Crystal & System & Theory & Remark & Result \\
\hline
crystalline GaAs (F-43m) containing 6.25 Sn_As impurities per hundred As sites (1.4×10²¹ cm⁻³) & periodic array of neutral dopants, at the undoped r2SCAN lattice, no spin-orbit coupling & LAK on r2SCAN geometries & not checked against measurements & band-unfolding weight on the Fermi surface 57 %; Sn-projected weight of the band at E_F 20 %; host band weight on the substitution site before doping (at the Fermi surface) 4.4 % \\
cubic BN (F-43m) with O on 6.25% of the N sites (5.3×10²¹ cm⁻³) & periodic array of neutral dopants, at the undoped r2SCAN lattice, no spin-orbit coupling & DFT (r2SCAN) & not checked against measurements & band-unfolding weight on the Fermi surface 69 %; O-projected weight of the band at E_F 9.1 %; host band weight on the substitution site before doping (at the Fermi surface) 2.2 % \\